Relaxed structures from a DFT study of these cases:
- C on O's site with added H near the interface of amorphous SiO2 on amorphous InGaZnO4
- C on O's site near the interface of amorphous SiO2 on amorphous InGaZnO4

They can include metastable forms and reference structures, such as a clean host or a free molecule. Learned potentials proposed many of the starting structures, and made any amorphous part.

A periodic cell (CGa20HIn20O149Si35Zn20, charge +5), relaxed in r2SCAN:
246
Lattice="11 0 0 0 11 0 0 0 26.3236" pbc="T T T"
Si 9.031 9.927 0.067
Zn 8.839 2.007 0.321
O 6.704 1.898 0.374
O 9.591 0.333 0.499
O 4.606 3.675 0.455
Zn 0.558 5.794 0.507
O 1.767 7.401 0.461
Ga 6.177 0.177 0.667
O 2.241 2.482 0.678
In 5.176 5.754 0.733
O 2.177 10.378 0.82
O 6.379 7.469 1.133
O 9.129 5.848 1.276
H 9.047 4.89 1.57
C 9.447 8.894 1.645
O 9.116 3.265 1.818
O 10.46 8.186 1.828
Ga 2.061 8.738 1.772
Zn 3.074 3.854 1.862
O 1.076 4.66 2.004
In 2.047 1.081 2.153
O 3.675 8.194 2.377
Zn 5.468 8.852 2.433
O 6.22 10.647 2.426
Ga 10.777 3.385 2.555
O 4.384 5.216 2.636
In 7.657 6.727 2.633
O 8.643 9 2.691
O 0.168 1.567 2.8
Zn 7.779 2.702 3.091
O 5.84 2.552 3.223
O 3.438 0.084 3.318
O 1.186 9.242 3.369
O 7.322 4.816 3.471
O 2.515 2.873 3.592
Ga 5.55 4.269 3.766
Zn 3.996 6.91 3.78
O 5.965 7.474 3.866
Zn 7.863 10.414 3.966
In 5.296 0.764 4.059
Zn 1.445 4.767 4.115
In 10.417 8.28 4.202
O 8.382 1.254 4.294
O 10.582 4.161 4.256
Ga 2.456 10.052 4.459
In 10.54 0.917 4.637
O 8.701 6.988 4.556
O 2.622 6.069 4.862
In 8.821 4.906 5.14
O 6.294 10.227 5.118
O 9.807 10.018 5.165
Ga 2.602 2.12 5.301
Zn 7.06 7.719 5.403
O 3.326 8.722 5.351
O 1.629 0.434 5.472
O 4.938 4.61 5.474
O 4.294 1.58 5.742
O 7.465 3.505 5.848
O 0.33 7.298 5.797
O 1.972 3.637 6.243
Zn 4.995 9.316 6.244
Ga 2.127 7.579 6.263
O 10.24 1.943 6.362
Ga 3.326 5.001 6.351
In 8.157 1.662 6.549
Zn 10.979 3.592 6.92
Ga 5.912 3.859 6.879
O 9.725 5.168 7.036
O 6.364 8.106 7.125
Zn 10.013 10.116 7.17
O 2.984 6.429 7.429
Ga 10.35 6.906 7.368
Ga 4.539 1.148 7.611
O 6.157 2.058 7.592
O 9.218 8.318 7.634
O 8.162 10.864 7.614
O 1.652 8.69 7.743
O 4.246 10.324 7.672
O 4.142 4.045 7.933
O 6.695 5.213 7.919
In 1.998 10.69 7.853
O 2.759 1.604 8.001
Ga 7.617 9.174 8.033
Ga 2.481 3.319 8.542
O 8.568 2.506 8.589
O 0.02 10.939 8.59
Zn 5.86 6.867 8.668
O 0.693 3.687 8.775
Ga 7.918 4.22 8.895
O 0.358 6.585 8.879
In 2.338 7.304 9.321
Ga 6.723 1.684 9.433
O 4.388 7.878 9.512
Zn 9.737 1.23 9.614
O 5.019 0.913 9.658
Ga 10.836 5.04 9.7
O 6.944 9.221 9.741
Zn 4.845 4.362 9.892
In 4.785 9.839 9.867
O 9 5.166 10.012
O 2.593 10.469 10.008
O 6.579 3.455 10.08
O 3.157 3.223 10.329
Zn 0.684 9.849 10.275
O 3.446 5.789 10.546
O 6.265 6.292 10.604
O 7.793 0.878 10.701
In 3.017 1.268 10.919
O 10.234 10.788 11.092
O 1.424 8.281 11.162
In 8.338 9.8 11.213
O 0.551 5.21 11.377
Ga 7.933 6.008 11.384
Ga 4.705 6.898 11.426
O 9.889 2.546 11.476
Zn 2.381 4.504 11.583
O 8.944 7.515 11.752
In 7.84 2.666 11.984
O 4.682 8.669 12.096
O 1.484 1.756 12.301
Ga 10.737 1.139 12.445
O 3.984 0.329 12.46
In 0.177 7.092 12.452
O 5.822 2.404 12.56
O 7.554 4.673 12.593
Zn 10.639 4.007 12.652
In 2.729 9.126 12.975
O 4.438 5.762 13.07
O 7.528 9.623 13.083
Si 4.938 1.269 13.396
O 2.233 4.429 13.534
O 2.162 7.081 13.479
O 9.83 0.074 13.687
O 10.191 5.613 13.655
Zn 8.474 7.969 13.71
Ga 5.713 9.239 13.692
In 5.763 4.176 13.771
O 1.282 10.288 13.822
O 10.377 8.45 13.854
Si 3.03 5.804 13.989
O 5.887 0.169 14.094
O 8.194 2.174 14.112
O 10.8 2.639 14.074
Zn 7.836 0.245 14.293
O 4.13 2.343 14.305
In 2.024 2.402 14.319
O 6.512 7.615 14.276
Si 10.807 9.926 14.362
O 4.047 9.198 14.659
Si 9.468 2.6 15.061
Si 9.739 5.554 15.22
O 6.304 5.13 15.422
O 8.524 6.646 15.393
O 3.421 5.768 15.54
Si 6.855 6.615 15.542
O 9.193 4.089 15.598
O 10.417 10.034 15.933
O 0.007 5.897 16.133
O 1.746 2.013 16.242
O 9.719 1.583 16.279
Si 3.969 9.636 16.251
O 7.884 10.834 16.434
O 5.385 10.351 16.503
O 2.708 10.571 16.563
Si 9.499 0.057 16.788
O 4.279 3.706 16.916
O 6.45 7.319 16.921
Si 3.532 5.128 17.049
O 6.164 1.766 17.217
O 3.996 8.336 17.183
Si 6.485 0.181 17.298
Si 2.334 0.986 17.316
O 2.016 4.984 17.598
Si 0.527 5.626 17.642
Si 4.879 2.548 17.876
Si 5.159 7.46 17.9
O 3.698 1.464 18.073
O 4.429 6.025 18.058
O 0.565 7.083 18.34
O 9.777 10.812 18.335
O 10.505 4.629 18.413
O 1.225 0.75 18.463
O 6.568 10.659 18.815
Si 10.81 0.713 19.227
O 5.763 8.141 19.247
O 10.021 2.126 19.293
O 5.396 3.185 19.272
O 2.607 8.237 19.631
Si 10.305 3.656 19.69
Si 1.194 7.453 19.771
Si 5.941 9.633 19.906
O 3.154 3.958 20.334
O 4.434 10.014 20.386
O 0.658 3.568 20.545
Si 4.742 3.886 20.562
O 1.473 6.07 20.553
O 0.205 8.416 20.618
O 0.051 0.064 20.68
O 9.125 4.232 20.669
O 5.223 5.422 20.787
Si 3.344 8.938 20.897
Si 1.816 4.563 20.977
O 6.866 9.73 21.224
Si 0.594 9.756 21.456
O 2.198 9.729 21.732
O 4.021 7.719 21.762
O 5.073 3.038 21.902
Si 4.977 6.444 22.008
Si 8.852 3.996 22.235
O 6.454 6.969 22.378
O 7.648 2.97 22.481
O 1.929 4.581 22.589
Si 6.778 10.333 22.738
O 6.151 0.822 22.778
O 8.932 7.96 22.833
Si 6.183 2.416 22.882
O 10.882 9.732 22.908
O 10.236 3.558 22.966
O 8.459 5.37 23.081
Si 7.814 6.867 23.175
O 4.35 5.561 23.261
O 8.324 10.477 23.279
Si 9.454 9.35 23.499
O 5.922 9.372 23.691
Si 2.903 5.022 23.76
O 5.82 2.871 24.419
Si 10.518 3.536 24.549
O 2.23 6.313 24.538
O 2.947 3.711 24.745
O 7.516 6.959 24.8
O 0.662 2.466 24.918
O 2.836 0.9 25.044
O 2.762 9.087 24.978
O 9.648 9.148 25.127
O 9.057 3.211 25.211
O 10.742 5.042 25.252
Si 2.218 2.393 25.366
Si 2.764 7.525 25.449
In 6.079 8.438 25.445
In 8.589 5.316 25.557
O 4.331 7.188 25.793
Si 3.13 10.473 25.767
Si 5.944 3.192 25.985
O 4.698 10.349 26.241
O 6.803 4.57 26.286
O 7.391 9.952 26.275

A periodic cell (CGa20HIn20O149Si35Zn20, charge +4, net moment 1 μB), relaxed in r2SCAN:
246
Lattice="11 0 0 0 11 0 0 0 26.3236" pbc="T T T"
O 6.818 4.582 0.073
O 9.674 0.393 0.216
O 6.631 1.892 0.303
Zn 8.757 1.99 0.297
O 4.562 3.749 0.357
Zn 0.682 5.668 0.392
O 1.748 7.381 0.446
Ga 6.086 0.163 0.545
O 2.304 2.365 0.599
O 2.239 10.311 0.749
In 5.144 5.796 0.798
H 9.524 7.185 0.918
O 6.461 7.445 1.126
O 9.339 6.251 1.15
O 9.62 8.935 1.196
Ga 2.182 8.701 1.744
O 9.029 3.21 1.772
Zn 3.097 3.746 1.815
O 1.078 4.563 1.916
In 1.941 1.006 2.079
O 5.869 10.645 2.242
O 3.76 8.056 2.292
Ga 10.677 3.404 2.482
Zn 5.548 8.8 2.505
C 9.304 9.092 2.465
O 4.361 5.121 2.645
In 7.69 6.57 2.61
O 0.111 1.575 2.783
O 8.44 9.908 2.794
Zn 7.792 2.615 3.121
O 5.845 2.503 3.232
O 3.306 0.102 3.332
O 1.197 9.149 3.267
O 7.347 4.723 3.481
O 2.493 2.874 3.587
Ga 5.557 4.215 3.781
Zn 3.956 6.829 3.765
O 5.928 7.298 3.801
In 5.266 0.674 3.955
Zn 1.469 4.681 4.027
O 10.565 4.17 4.201
In 10.409 8.26 4.213
O 8.372 1.298 4.481
Ga 2.361 10.032 4.452
O 8.622 6.986 4.552
In 10.544 0.995 4.671
O 2.564 6.033 4.846
Zn 7.99 10.392 4.842
O 6.124 10.001 4.943
In 8.839 4.92 5.155
Ga 2.629 2.084 5.268
O 3.256 8.703 5.332
O 9.962 10.032 5.267
Zn 6.93 7.649 5.355
O 1.614 0.423 5.516
O 4.927 4.602 5.479
O 4.325 1.524 5.704
O 0.284 7.3 5.824
O 7.46 3.593 5.944
O 2.007 3.59 6.279
Ga 3.301 5.001 6.327
Ga 2.08 7.572 6.266
Zn 4.913 9.265 6.263
O 10.3 1.991 6.429
In 8.216 1.798 6.652
Zn 0.032 3.653 6.928
Ga 5.886 3.897 6.923
O 9.732 5.181 7.071
O 6.333 8.071 7.114
Zn 10.051 10.12 7.24
O 8.069 10.744 7.155
O 2.952 6.425 7.418
Ga 10.332 6.922 7.415
Ga 4.557 1.139 7.565
O 6.156 2.071 7.657
O 4.26 10.322 7.694
O 9.243 8.345 7.771
O 1.635 8.704 7.76
O 4.146 4.071 7.946
In 1.978 10.711 7.851
O 2.799 1.594 8.025
O 6.676 5.232 7.986
Ga 7.595 9.163 7.972
Ga 2.491 3.313 8.527
O 8.582 2.52 8.662
Zn 5.862 6.879 8.691
O 0.001 10.988 8.653
O 0.704 3.679 8.807
Ga 7.915 4.24 8.93
O 0.364 6.589 8.912
In 2.342 7.311 9.325
Ga 6.657 1.717 9.517
O 4.388 7.88 9.523
O 4.989 0.92 9.726
Zn 9.805 1.322 9.714
Ga 10.847 5.037 9.718
O 6.952 9.324 9.681
Zn 4.83 4.378 9.89
In 4.78 9.845 9.853
O 2.585 10.469 10.02
O 6.571 3.491 10.129
O 9.014 5.154 10.06
O 3.157 3.229 10.332
Zn 0.687 9.858 10.294
O 3.465 5.798 10.564
O 6.303 6.364 10.643
O 7.804 0.904 10.713
In 3.033 1.27 10.919
O 1.433 8.291 11.188
In 8.348 9.809 11.183
O 10.252 10.79 11.153
O 0.57 5.212 11.394
Ga 7.95 6.016 11.419
Ga 4.717 6.912 11.438
O 9.915 2.534 11.508
Zn 2.396 4.506 11.585
O 8.972 7.523 11.767
In 7.861 2.685 12.011
O 4.686 8.683 12.102
O 1.499 1.766 12.322
O 3.953 0.348 12.512
Ga 10.763 1.122 12.496
In 0.176 7.096 12.456
O 5.836 2.393 12.566
O 7.548 4.681 12.625
Zn 10.691 3.996 12.666
In 2.726 9.136 12.963
O 4.443 5.776 13.088
O 7.528 9.63 13.057
Si 4.948 1.274 13.412
O 2.244 4.432 13.545
O 2.159 7.087 13.501
O 10.182 5.599 13.644
O 9.837 0.069 13.741
Zn 8.483 7.992 13.706
Ga 5.718 9.243 13.681
In 5.749 4.174 13.778
O 1.284 10.291 13.843
O 10.387 8.439 13.892
Si 3.033 5.813 13.997
O 5.894 0.167 14.105
O 8.207 2.169 14.127
O 10.815 2.631 14.098
Zn 7.845 0.239 14.274
In 2.056 2.402 14.318
O 4.169 2.37 14.33
O 6.537 7.63 14.288
Si 10.818 9.914 14.395
O 4.052 9.184 14.654
Si 9.479 2.591 15.077
Si 9.745 5.543 15.21
O 6.308 5.136 15.425
O 8.541 6.639 15.405
O 3.43 5.77 15.549
Si 6.873 6.615 15.543
O 9.2 4.082 15.61
O 10.441 10.022 15.969
O 0.038 5.871 16.097
O 1.762 1.997 16.236
Si 3.977 9.617 16.242
O 9.724 1.576 16.3
O 7.892 10.821 16.431
O 5.389 10.34 16.496
O 2.715 10.549 16.563
Si 9.504 0.047 16.799
O 4.289 3.698 16.915
O 6.471 7.316 16.927
Si 3.55 5.124 17.049
O 6.169 1.759 17.197
O 4.012 8.32 17.178
Si 6.49 0.174 17.28
Si 2.343 0.966 17.308
O 2.034 4.971 17.598
Si 0.545 5.613 17.61
Si 4.884 2.533 17.866
Si 5.178 7.452 17.899
O 3.705 1.448 18.064
O 4.45 6.015 18.061
O 0.58 7.08 18.287
O 9.77 10.797 18.349
O 1.228 0.726 18.449
O 10.517 4.621 18.377
O 6.565 10.662 18.799
Si 10.817 0.702 19.219
O 5.779 8.138 19.244
O 10.032 2.117 19.262
O 5.398 3.16 19.266
O 2.626 8.21 19.598
Si 10.317 3.647 19.654
Si 1.201 7.447 19.721
Si 5.943 9.638 19.892
O 3.16 3.959 20.334
O 4.429 10 20.363
O 0.673 3.553 20.503
O 1.456 6.061 20.504
O 0.212 8.425 20.545
Si 4.747 3.858 20.561
O 9.138 4.221 20.623
O 0.071 0.068 20.676
O 5.247 5.387 20.782
Si 3.356 8.906 20.872
Si 1.811 4.563 20.952
O 6.862 9.773 21.201
Si 0.608 9.738 21.42
O 4.031 7.687 21.734
O 2.209 9.697 21.701
O 5.057 2.985 21.888
Si 4.979 6.405 22.004
Si 8.851 3.968 22.186
O 7.64 2.938 22.384
O 6.443 6.917 22.406
O 1.885 4.61 22.563
Si 6.809 10.337 22.731
O 8.898 7.938 22.764
O 6.152 0.815 22.87
Si 6.193 2.418 22.879
O 10.22 3.481 22.918
O 10.897 9.669 22.863
O 8.48 5.337 23.014
O 4.319 5.519 23.233
Si 7.828 6.815 23.168
O 8.377 10.5 23.187
Si 9.447 9.318 23.421
Si 2.895 4.937 23.742
O 6.033 9.301 23.662
O 5.879 2.996 24.382
Si 10.471 3.482 24.507
O 2.94 3.564 24.624
O 2.245 6.171 24.63
O 7.563 6.891 24.795
O 2.737 0.795 24.909
O 0.613 2.421 24.907
O 2.703 8.994 24.884
O 9.601 9.102 25.035
O 9 3.202 25.165
O 10.73 4.985 25.197
Si 2.18 2.291 25.291
Si 2.766 7.466 25.441
In 6.139 8.404 25.444
Si 3.109 10.394 25.641
In 8.614 5.269 25.665
O 4.345 7.186 25.777
Si 5.937 3.244 25.97
O 4.699 10.301 25.986
O 7.414 9.976 26.253
Si 9.055 9.986 26.262

A periodic cell (CGa20HIn20O149Si35Zn20, charge +5), relaxed in r2SCAN:
246
Lattice="11 0 0 0 11 0 0 0 26.3236" pbc="T T T"
O 6.912 4.747 0.035
O 7.586 10.038 0.042
Zn 0.414 6.021 0.229
O 9.814 0.591 0.301
O 6.763 2.008 0.271
O 4.717 3.843 0.406
O 1.535 7.81 0.424
Zn 8.881 2.199 0.474
O 2.005 10.658 0.531
Ga 6.29 0.291 0.605
O 2.314 2.644 0.656
In 5.313 5.911 0.879
O 9.541 6.305 0.856
H 1.268 3.847 1.168
O 9.914 9.176 1.179
Ga 0.786 9.362 1.186
O 6.361 7.788 1.283
O 0.664 4.526 1.549
In 8.411 7.643 1.79
In 1.764 1.156 2.018
Zn 3.89 3.368 2.044
O 8.846 3.227 2.078
O 6.311 10.831 2.372
Zn 5.303 9.089 2.611
Ga 10.468 3.67 2.734
O 4.45 5.372 2.719
O 1.263 6.753 2.842
O 0.961 10.174 2.892
O 5.816 2.794 3.028
O 0.346 2.068 3.167
O 3.848 10.372 3.158
C 0.286 7.086 3.282
O 3.15 2.123 3.355
Zn 7.788 2.369 3.385
O 8.295 8.395 3.694
Zn 7.646 10.2 3.732
Ga 5.745 4.479 3.819
In 5.108 0.968 3.894
O 8.689 0.729 4.011
O 7.225 5.496 3.998
Zn 3.793 6.796 4.088
Ga 2.382 9.955 4.137
O 5.312 7.994 4.245
O 10.227 4.635 4.277
In 10.7 0.557 4.508
O 2.571 8.358 4.891
Zn 6.947 7.181 5.009
In 9.928 8.013 5.005
O 2.515 5.794 5.09
O 6.376 10.781 5.139
Ga 2.676 2.117 5.21
O 1.859 0.405 5.269
O 7.342 2.851 5.332
Zn 0.777 4.864 5.307
O 4.935 4.484 5.473
In 8.472 4.674 5.589
O 10.697 9.752 5.681
O 4.418 1.803 5.791
Zn 5.245 9.316 5.782
O 8.632 6.782 6.014
O 10.101 1.648 6.128
O 0.268 6.727 6.103
O 1.942 3.487 6.176
In 8.05 1.028 6.271
Ga 2.006 7.395 6.367
Ga 3.397 4.816 6.466
Ga 5.824 3.259 6.61
O 6.288 7.992 6.939
O 4.018 10.089 7.024
In 1.889 10.516 7.322
O 6.952 4.534 7.382
O 9.692 4.624 7.367
Ga 4.532 0.772 7.529
O 6.242 1.598 7.54
Zn 10.605 2.757 7.498
O 3.268 6.424 7.458
O 8.244 10.362 7.478
Ga 10.048 6.5 7.585
Zn 10.122 9.789 7.64
O 1.629 8.527 7.813
O 2.788 1.297 7.987
O 4.116 3.819 7.954
Zn 4.94 7.247 8.006
Ga 7.593 8.729 8.05
O 9.318 8.054 8.302
O 8.81 2.188 8.433
Ga 2.559 2.959 8.679
Ga 8.066 3.887 8.681
O 0.315 10.881 8.687
O 0.43 6.177 8.835
O 0.756 3.287 8.95
Ga 6.648 1.367 9.378
O 4.967 0.531 9.499
In 2.172 7.165 9.453
O 4.198 7.865 9.631
Zn 9.676 1.06 9.744
Ga 10.84 4.718 9.742
Zn 4.989 4.281 9.826
O 6.913 8.983 9.756
O 6.682 3.17 9.901
O 8.965 4.913 9.957
In 4.933 9.629 10.303
O 3.333 3.068 10.392
Zn 0.948 9.951 10.354
O 6.106 5.912 10.507
O 7.768 0.608 10.6
O 3.304 5.704 10.597
O 1.271 8.177 11.131
In 8.423 9.513 11.126
O 2.915 10.255 11.059
O 10.259 10.652 11.068
Ga 7.834 5.806 11.207
In 3.329 1.252 11.345
O 0.492 5.002 11.435
Ga 4.679 6.708 11.392
O 9.675 2.417 11.472
Zn 2.346 4.318 11.579
O 8.833 7.298 11.7
In 7.584 2.465 11.893
O 1.363 1.757 12.134
O 5.534 1.883 12.088
O 4.819 8.496 12.169
Ga 10.665 1.076 12.387
In 0.174 6.94 12.443
O 7.547 4.51 12.539
Zn 10.327 3.933 12.603
In 2.701 9.032 12.944
O 7.568 9.495 12.996
O 4.572 5.764 13.123
O 2.203 6.941 13.406
O 3.545 1.041 13.458
O 2.447 4.269 13.531
Si 5.121 1.437 13.623
O 9.838 0.005 13.667
O 10.096 5.567 13.657
Zn 8.477 7.832 13.65
Ga 5.767 9.154 13.736
O 10.356 8.368 13.775
O 5.927 0.066 13.94
O 1.273 10.177 13.869
O 8.152 2.087 14.04
O 10.745 2.609 14.013
In 6.066 4.447 14.041
Si 3.127 5.708 13.97
Zn 7.873 0.122 14.193
In 1.935 2.258 14.183
Si 10.783 9.83 14.342
O 6.646 7.676 14.498
O 5.297 2.68 14.595
O 4.054 9.188 14.644
Si 9.412 2.548 14.991
Si 9.77 5.497 15.253
O 9.127 4.041 15.546
O 3.476 5.771 15.534
O 8.685 6.683 15.58
O 6.42 5.331 15.774
Si 7.043 6.781 15.823
O 10.334 9.941 15.906
O 1.983 2.151 16.144
O 0.133 5.737 16.056
O 9.746 1.541 16.196
Si 3.99 9.732 16.211
O 5.332 10.601 16.4
O 7.861 10.849 16.421
O 2.697 10.62 16.552
Si 9.481 0.036 16.744
O 4.363 3.777 17.002
Si 3.623 5.195 17.062
O 6.64 7.561 17.158
O 4.143 8.49 17.213
Si 6.486 0.249 17.292
Si 2.405 1.08 17.255
O 6.262 1.845 17.388
Si 0.62 5.667 17.599
O 2.118 5.069 17.655
Si 4.928 2.61 17.954
O 4.518 6.138 18.035
Si 5.234 7.58 17.988
O 3.748 1.506 18.078
O 0.61 7.179 18.183
O 1.205 0.942 18.322
O 9.792 10.911 18.299
O 10.569 4.748 18.419
O 6.546 10.605 18.764
Si 10.819 0.878 19.125
O 10.026 2.283 19.242
O 5.342 3.251 19.386
O 5.702 8.179 19.425
Si 1.153 7.593 19.64
O 2.6 8.322 19.56
Si 10.317 3.795 19.696
Si 5.888 9.722 19.943
O 3.102 4.194 20.382
O 0.152 8.618 20.396
O 4.374 10.147 20.352
O 1.331 6.241 20.508
O 0.111 0.266 20.581
O 0.631 3.718 20.622
Si 4.677 4.018 20.625
O 9.113 4.395 20.633
Si 3.302 9.04 20.835
O 5.239 5.526 20.86
Si 1.752 4.779 21.014
Si 0.561 9.905 21.304
O 6.769 9.905 21.28
O 3.976 7.848 21.737
O 2.143 9.812 21.658
O 4.92 3.167 21.986
Si 4.959 6.606 22.021
Si 8.792 4.112 22.181
O 7.542 3.124 22.323
O 6.421 7.162 22.405
O 1.89 4.904 22.628
O 10.808 9.875 22.724
O 8.89 8.079 22.834
Si 6.714 10.506 22.787
O 6.086 0.992 22.871
Si 6.125 2.591 22.874
O 10.115 3.526 22.912
O 8.408 5.478 23.078
Si 7.776 6.992 23.198
O 4.336 5.805 23.329
O 8.275 10.626 23.263
Si 9.425 9.507 23.397
Si 2.895 5.244 23.813
O 5.878 9.568 23.795
O 5.923 3.16 24.396
Si 10.548 3.597 24.46
O 2.998 3.896 24.723
O 2.268 6.476 24.734
O 0.751 2.58 24.833
O 7.474 7.085 24.831
O 10.803 5.158 24.931
O 2.876 9.252 24.925
O 3.021 1.124 24.96
O 9.755 9.375 24.993
Si 2.297 2.566 25.324
O 9.158 3.313 25.289
In 8.685 5.404 25.497
In 6.068 8.582 25.506
Si 2.746 7.761 25.579
Si 3.197 10.674 25.673
Si 6.077 3.37 25.965
O 4.256 7.422 26.141
Si 9.243 10.156 26.303
O 4.713 10.507 26.31

A periodic cell (CGa20HIn20O149Si35Zn20, charge +7), relaxed in r2SCAN:
246
Lattice="11 0 0 0 11 0 0 0 26.3236" pbc="T T T"
Zn 0.863 5.599 0.101
Si 9.531 9.972 0.114
O 6.753 1.796 0.309
O 2.225 2.13 0.459
O 4.672 3.568 0.474
O 7.879 9.889 0.509
Ga 5.941 0.224 0.602
Zn 8.877 1.903 0.59
O 1.995 7.28 0.601
O 2.125 10.106 0.603
O 10.13 0.305 0.782
O 9.888 6.425 0.793
O 10.293 8.619 0.767
In 5.405 5.592 1.013
C 9.774 7.552 1.313
O 6.452 7.503 1.412
Zn 2.93 3.615 1.539
H 7.681 9.833 1.466
In 1.283 0.736 1.641
O 1.1 4.507 1.683
Ga 2.154 8.656 1.847
O 8.925 3.262 1.96
O 6.058 10.643 2.278
Ga 10.615 3.675 2.472
O 3.877 5.308 2.467
O 9.194 7.735 2.459
O 3.681 8.436 2.737
O 6.517 4.796 2.763
O 0.227 1.939 2.914
Zn 5.549 8.873 2.916
O 2.874 0.276 3.085
In 7.408 6.575 3.125
O 0.91 9.145 3.24
O 5.6 2.474 3.292
Zn 7.463 2.992 3.253
Ga 4.76 4.059 3.606
O 2.821 3.298 3.696
Zn 1.648 4.983 3.693
In 4.868 0.67 3.803
Zn 3.949 6.865 3.824
O 10.668 4.874 3.888
O 5.819 7.337 4.307
O 8.165 1.283 4.355
In 10.23 8.178 4.357
Ga 2.08 10.225 4.352
In 10.294 1.073 4.523
O 5.821 10.074 4.795
O 2.433 6.29 4.89
O 8.557 6.817 4.891
Zn 7.649 10.473 5.014
O 9.653 10.05 5.096
Ga 2.435 2.254 5.212
O 4.727 4.76 5.335
O 1.271 0.659 5.363
O 7.437 3.935 5.51
In 9.405 4.828 5.503
O 2.899 9.104 5.518
O 4.015 1.395 5.639
O 10.013 2.703 5.853
Zn 6.86 6.923 5.98
O 0.114 7.335 6.013
Zn 4.778 9.322 6.24
Ga 3.151 5.177 6.312
Ga 1.92 7.749 6.32
In 7.963 2.044 6.36
O 1.973 3.679 6.371
Ga 5.808 4.121 6.687
O 7.902 10.944 7.044
Zn 9.913 10.323 7.143
O 6.255 8.306 7.213
O 6.061 2.32 7.314
O 2.935 6.663 7.415
Ga 4.502 1.211 7.497
O 9.4 5.502 7.471
Zn 10.701 2.605 7.606
O 6.609 5.599 7.592
Ga 10.244 7.189 7.686
O 4.188 10.383 7.727
O 4.104 4.257 7.836
O 1.339 8.829 7.88
In 1.941 10.763 7.885
O 9.199 8.678 7.959
Ga 7.482 9.421 8.033
O 2.74 1.649 8.08
O 10.843 0.669 8.16
O 8.589 2.791 8.293
Ga 2.43 3.43 8.329
Ga 8.008 4.616 8.584
Zn 5.752 7.129 8.749
O 0.644 3.67 8.854
O 0.355 6.675 9.049
Ga 6.723 2.031 9.296
O 5.097 1.147 9.416
In 2.337 7.439 9.36
O 6.572 3.824 9.716
Zn 4.774 4.495 9.721
Ga 10.811 5.061 9.72
O 4.326 8.135 9.655
Zn 9.723 1.298 9.751
O 6.927 9.537 9.772
In 4.788 10.111 9.993
O 2.476 10.593 9.985
O 8.987 5.13 10.085
O 3.12 3.374 10.194
O 7.886 1.175 10.468
O 3.506 5.909 10.486
O 6.32 6.545 10.59
Zn 0.877 9.868 10.743
In 2.981 1.442 10.762
O 10.25 10.734 10.984
In 8.418 9.673 11.228
O 1.555 8.222 11.349
O 0.604 5.212 11.376
Ga 7.931 6.042 11.358
Ga 4.722 6.973 11.446
O 10.067 2.518 11.466
Zn 2.47 4.614 11.526
O 8.984 7.538 11.747
O 4.319 0.379 11.951
In 8.04 2.777 11.959
O 1.584 1.562 12.323
O 4.661 8.63 12.274
O 6.043 2.415 12.409
Ga 10.799 1.121 12.51
O 7.524 4.716 12.544
In 0.165 7.02 12.479
Zn 10.94 3.973 12.739
O 4.372 5.674 13.028
Si 5.099 1.252 13.097
O 7.573 9.606 13.098
In 2.744 8.877 13.223
O 2.186 4.307 13.487
O 10.189 5.528 13.641
O 2.09 6.923 13.632
O 9.895 10.976 13.642
In 5.764 4.141 13.685
Zn 8.507 7.946 13.77
Ga 5.752 9.2 13.756
O 4.194 2.316 13.939
O 10.412 8.379 13.888
O 1.343 10.196 13.885
O 5.866 0.153 13.995
Si 3.007 5.647 14.017
O 8.306 2.106 14.057
O 10.894 2.531 14.073
Zn 7.832 0.224 14.306
In 2.142 2.258 14.296
O 6.579 7.577 14.308
Si 10.848 9.855 14.392
O 4.117 9.15 14.784
Si 9.545 2.525 15.055
Si 9.786 5.474 15.221
O 6.343 5.049 15.353
O 8.577 6.564 15.413
O 3.473 5.568 15.536
Si 6.906 6.521 15.544
O 9.251 4.003 15.588
O 10.437 9.968 15.95
O 0.091 5.779 16.096
O 1.928 1.952 16.221
O 9.798 1.512 16.267
Si 4.047 9.591 16.375
O 5.441 10.371 16.546
O 7.928 10.804 16.456
O 2.755 10.481 16.685
Si 9.546 0.005 16.814
O 4.369 3.57 16.928
O 6.506 7.189 16.937
Si 3.591 4.978 17.066
O 4.113 8.283 17.288
Si 6.568 0.104 17.404
Si 2.409 0.937 17.363
O 6.266 1.691 17.441
O 2.071 4.848 17.607
Si 0.596 5.526 17.617
Si 5.239 7.32 17.944
Si 4.934 2.476 17.984
O 4.478 5.899 18.058
O 3.75 1.394 18.168
O 0.654 6.995 18.278
O 1.225 0.803 18.438
O 10.544 4.581 18.407
O 9.819 10.791 18.363
O 6.699 10.454 18.871
Si 10.835 0.736 19.235
O 10.007 2.122 19.312
O 5.869 7.937 19.307
O 5.338 3.213 19.362
Si 10.325 3.644 19.705
Si 1.171 7.402 19.739
O 2.68 7.98 19.67
Si 5.979 9.449 19.928
O 4.442 9.867 20.227
O 0.232 8.532 20.407
O 3.164 4.264 20.454
O 0.687 3.537 20.565
O 0.15 0.136 20.694
Si 4.725 3.934 20.654
O 9.132 4.249 20.658
O 1.19 6.09 20.684
Si 3.405 8.804 20.857
O 5.439 5.369 20.974
Si 1.73 4.631 21.067
O 6.704 9.485 21.366
Si 0.69 9.769 21.351
O 2.282 9.662 21.645
O 4.129 7.683 21.821
O 4.89 2.952 21.942
Si 8.774 3.962 22.192
Si 5.043 6.396 22.154
O 7.468 3.062 22.405
O 6.133 0.751 22.703
O 1.804 4.605 22.693
Si 6.902 10.329 22.741
Si 6.082 2.349 22.837
O 6.423 6.941 22.801
O 0.011 9.646 22.81
O 8.509 10.637 22.774
O 10.066 3.289 22.907
O 8.945 8.014 22.91
O 8.536 5.349 23.123
O 4.283 5.483 23.309
Si 7.919 6.868 23.341
Si 9.509 9.499 23.291
Si 2.914 4.804 23.808
O 6.531 9.518 24.096
O 5.763 2.717 24.403
Si 10.491 3.164 24.443
O 3.009 3.376 24.596
O 0.691 2.114 24.654
O 2.852 0.574 24.816
O 2.346 5.941 24.91
O 2.932 8.748 24.886
O 9.604 9.704 24.91
O 7.824 6.911 25.003
Si 2.233 2.063 25.141
O 10.761 4.674 25.12
O 9.122 2.825 25.276
In 8.711 5.036 25.478
Si 2.998 7.283 25.601
In 6.272 8.261 25.648
Si 3.158 10.197 25.607
Si 5.972 3.113 25.93
O 4.566 6.98 25.902
O 6.868 4.477 26.136
O 4.726 10.16 26.12
